DFT results

compound & symmetry & functional & volume [Å³ per atom] \\
\hline
Al4CoNi2 & #123 & r2SCAN meta-GGA & 13.1 \\